Calculated properties

Compound & System & Method & Remark & Result \\
\hline
AlMe2Cl adsorbed on α-quartz SiO2(10-10) with 7.6 vicinal silanols per nm² & adsorbed as the whole molecule, 0.76 per square nanometre & RPA+rSE@PBEsol//r2SCAN+rVV10 & not checked against measurements; counts from the monomer, though the vapour can be largely dimers & electronic adsorption energy ΔE$_{ads}$, exothermic negative -1.30 eV \\
SiH4 adsorbed on Mo(110) precovered with 10.7 F per nm² & 1.12 nm² cell & rev-vdW-DF2 & this method missed its lab check on clean surfaces; the layer rearranges into a higher form than its reference, and a lower one may exist; an adsorbed state may be short-lived; it may split as it lands; the layer has a lower arrangement that the search missed & adsorbate binding energy (negative = attractive) -1.31 eV; adsorption energy difference from the bare surface (positive if weaker) 1.14 eV \\